Calculated properties

2H-YCuO₂ (P6₃/mmc, hexagonal) was studied in PBEsol, where its average volume per atom equals 15 Å³/atom.